Computed values

r²SCAN+rVV10 predicts that tetragonal intermetallic CsMgBi [No. 129] has a bulk modulus of 20 GPa.